DFT results

a-In–Ga–Zn–O with cation ratio In:Ga:Zn = 1:3:6, Zn atom (bonded to 3 O; 2.50 Å from the defect) at interstitial H (charge -1; as a hydroxyl; nearest metals Zn at 2.5 Å, Zn at 2.5 Å, Zn at 2.6 Å, Zn at 2.8 Å and Zn at 3.0 Å)
functional: HSE06 on r2SCAN geometries
remark: such values missed their lab check; a learned potential made the glass; it may ionize in a larger cell; metals trap two of the electrons, and in HSE06 such forms are almost never as stable as charge +1
C_Q(⁶⁷Zn): 19.3 MHz

amorphous InGaZnO4, Zn atom (bonded to 3 O; 2.26 Å from the defect) at interstitial H (charge -1; as H on metal; nearest metals In at 1.9 Å, Zn at 2.1 Å, Ga at 2.1 Å, Zn at 2.3 Å and In at 3.1 Å)
functional: r2SCAN meta-GGA
remark: such values missed their lab check; a learned potential made the glass; usually not the lowest form at this charge
C_Q(⁶⁷Zn): 50.8 MHz
quadrupolar asymmetry: 0.33